First-principles data

sodium tetrachlorogallate (P212121), Na vacancy diffusion, ion charge: 1, path: the easiest by HSE06 on a learned potential's paths -> activation energy for migration 0.57 eV
zincblende aluminum nitride, native N interstitial (N_i) by r²SCAN with HSE06 band edges (remark: further charges may be stable) -> ZPL position for hole capture by a center of charge 0 2.44 eV, reorganisation energy λ for hole capture by a centre of charge 0 1.25 eV, ⟨ħω⟩ (h⁺ capture, initial q = 0) 83 meV, lower limit of the Huang-Rhys parameter for hole capture at q = 0 15.0, classical activation energy for non-radiative capture of a hole by the defect with charge 0 0.28 eV, vertical emission energy for radiative hole capture by the 0 state 1.19 eV
Hf2N2S (P-3m1), S monovacancy (V_S), defect formation energy minimized over growth conditions by r²SCAN with HSE06 band edges (remark: further charges may be stable) -> charge-state +2 formation energy (EF at the VB maximum) -0.81 eV, charge-state +1 formation energy (EF at the VB maximum) 0.40 eV, charge-state 0 formation energy (EF at the VB maximum) 1.94 eV
SrEuI2F2 (P4mm) by HSE -> computed monolayer band gap 3.69 eV
NaErO2 (C2/c), native O interstitial (O_i) by r²SCAN with HSE06 band edges -> ZPL position for hole capture by a center of charge -1 3.39 eV, reorganisation energy λ for hole capture by a centre of charge -1 2.46 eV, ⟨ħω⟩ (h⁺ capture, initial q = -1) 36 meV, lower limit of the Huang-Rhys parameter for hole capture at q = -1 68.4, classical activation energy for non-radiative capture of a hole by the defect with charge -1 0.09 eV, vertical emission energy for radiative hole capture by the -1 state 0.93 eV
strontium magnesium molybdate (I4/m), O monovacancy (V_O), Wyckoff site 8h, x = 0.22, y = 0.29, z = 0 by r²SCAN with HSE06 band edges (remark: further charges may be stable) -> PL band width W(300 K) for hole capture by the +1 state 0.63 eV
NaP15 (P-1), Si on P's site, site 2i at 0.34 0.69 0.93 by r²SCAN+rVV10 with HSE06 band edges (remark: further charges may be stable) -> (0/−1) thermodynamic transition level above the valence band edge 0.93 eV, (0/−1) thermodynamic transition level below the conduction band edge 1.11 eV
magnesium oxide (Fm-3m), Mg-site Ga neighboring O-site N (Ga_Mg–N_O) by HSE (remark: Ga_Mg–N_O(+4) may not be converged; shallow levels aren't counted) -> q_max (most positive stable charge) 4 e
beta-Y5Mg24, (100) surface, outermost layer Y, subsurface 2 Mg by r²SCAN -> WF 3.2 eV
zircon-type hafnium silicate, Si-site B neighboring O-site N (B_Si–N_O) by HSE (remark: B_Si–N_O(+4) has rearranged away from the named sites; shallow levels aren't counted) -> q_max (most positive stable charge) 4 e
HgGa4Sb4Te (R3m), excess electron self-trapped as a small polaron by r²SCAN+rVV10 (remark: no self-trapped carrier was found) -> trapping energy 0.00 eV
β-gallium(III) oxide, Ga-vacancy-assisted migration of Ga-site Ti, q=-2 by r²SCAN -> migration barrier along [0 1 0] 2.47 eV, highest transition-state energy among solute hops 2.47 eV, upper bound to the energy barrier for 2D migration in the (0 0 1) plane 3.11 eV, three-dimensional diffusion barrier (upper limit) 3.68 eV
Zn2SnSiN4 (Pmn21), N monovacancy (V_N), at (0, 0.68, 0.33), Wyckoff 2a by r²SCAN with HSE06 band edges -> ZPL position for electron capture by a center of charge +2 2.35 eV, E_rel (e⁻ capture at q = +2) 0.64 eV, average phonon energy for electron capture in charge state +2 44 meV, lower-bound Huang-Rhys factor for capture of an electron by the defect with charge +2 14.5, classical nonradiative multiphonon (NMP) barrier for electron capture in charge state +2 1.15 eV, free-to-bound emission peak (radiative electron capture, initial q = +2) 1.72 eV
Na4AgF5 (Immm), F monovacancy (V_F), on the 4j site with fractional coordinates 0.5, 0, 0.11 by r²SCAN with HSE06 band edges (remark: further charges may be stable) -> N_unpaired (q = +1) 0.00, N_unpaired (q = 0) 1, N_unpaired (q = -1) 0.00
3R-silver indium oxide, O monovacancy (V_O), equilibrated with the crystal's decomposition phases by r²SCAN with HSE06 band edges (remark: further charges may be stable) -> charge-state 0 formation energy (EF at the VB maximum) 2.81 eV
rhodium vanadate (Cmcm), (112) surface, outermost layer 2 O, subsurface O, from the bulk band edges by HSE -> conduction band minimum below the vacuum level 5.3 eV
rutile titanium dioxide (P42/mnm), Ti-site Ag (Ag_Ti) by DD-RSH-CAM -> (+1/0) thermodynamic transition level above the valence band edge 0.73 eV, (+1/0) thermodynamic transition level below the conduction band edge 3.34 eV, (0/−1) thermodynamic transition level above the valence band edge 0.82 eV, (0/−1) thermodynamic transition level below the conduction band edge 3.25 eV, (−1/−2) thermodynamic transition level above the valence band edge 1.50 eV, (−1/−2) thermodynamic transition level below the conduction band edge 2.57 eV
Ba2CaPd3O6 (Fmmm), Ca monovacancy (V_Ca), defect formation energy minimized over growth conditions by r²SCAN with HSE06 band edges (remark: further charges may be stable) -> charge-state -2 formation energy (EF at the VB maximum) 3.39 eV
In7GaP8 (F-43m), P-on-Ga antisite defect (P_Ga) by r²SCAN+rVV10 with HSE06 band edges (remark: further charges may be stable) -> N_unpaired (q = +2) 0.00, N_unpaired (q = +1) 1, N_unpaired (q = 0) 0.00
MgZn2Se3 (Cc), (010) surface, ending in Zn2Se2 over MgZnSe2 and, on the other side, ending in MgZnSe2 over MgZnSe2 by r²SCAN -> mean E_surf 0.45 J/m², directionally averaged mean tensile surface stress f 0.2 N/m
HfO2 (Pca21), Rh on Hf's site by DD-RSH-CAM (remark: further charges may be stable) -> (+3/+1) thermodynamic transition level above the valence band edge 1.15 eV, (+3/+1) thermodynamic transition level below the conduction band edge 6.03 eV, (+1/0) thermodynamic transition level above the valence band edge 1.68 eV, (+1/0) thermodynamic transition level below the conduction band edge 5.51 eV, (0/−1) thermodynamic transition level above the valence band edge 2.23 eV, (0/−1) thermodynamic transition level below the conduction band edge 4.96 eV
hexagonal gallium(III) sulfide, S-site F (F_S), Wyck. 6a, frac. coords. 0.01 0.67 0.71, most defect-favoring growth limit by r²SCAN with HSE06 band edges -> defect formation enthalpy with the Fermi energy at midgap 0.83 eV
DyMn6Sn6 (P6/mmm), (10-11) surface, outermost layer 2 Sn, subsurface 3 Mn by r²SCAN -> azimuthally averaged tensile surface stress 0.9 N/m
CZTS (I-4), Sn-site Sb (Sb_Sn) by r²SCAN with HSE06 band edges -> (+1/0) thermodynamic transition level above the valence band edge 0.67 eV, (+1/0) thermodynamic transition level below the conduction band edge 0.64 eV, (0/−1) thermodynamic transition level above the valence band edge 1.16 eV, (0/−1) thermodynamic transition level below the conduction band edge 0.15 eV
marcasite-type cobalt diantimonide, (110) surface, outermost layer Sb, subsurface Sb and 2 Co by r²SCAN -> surface formation energy 1.1 J/m²
HgSeCl (P-1) by r²SCAN+rVV10 -> single-layer ionization energy (IE) 5.35 eV, monolayer electron affinity 3.93 eV, layer height h from lowest to highest nucleus 3.31 Å, bulk interlayer spacing 5.48 Å, shortest interlayer contact distance d_min 3.25 Å
Sc2SeS2 (Immm), native Se interstitial (Se_i) by HSE (remark: further charges may be stable) -> (0/−1) thermodynamic transition level above the valence band edge 2.06 eV, (0/−1) thermodynamic transition level below the conduction band edge 0.07 eV
RhSbP (P21/c), (001) surface, outermost layer Sb, subsurface P by r²SCAN -> azimuthally averaged tensile surface stress 0.4 N/m
Ga1.792Al0.208O3 (C2/m), chemically disordered alloy by r²SCAN -> average volume per atom 10 Å3/atom
ZnGa2GeN4 (I-42m), (110) surface, outermost layer N, subsurface 2 Ga, from the bulk band edges by r²SCAN -> conduction band minimum below the vacuum level 4.1 eV
Mg2CdSeS2 (Cmc21), (110) surface, outermost layer MgS, subsurface CdSe by r²SCAN+rVV10 -> azimuthally averaged tensile surface stress 0.3 N/m
Bi3InSn2Se8 (C2/m), H in an interstitial position (H_i) by HSE -> (+1/0) thermodynamic transition level above the valence band edge 0.65 eV, (+1/0) thermodynamic transition level below the conduction band edge 0.00 eV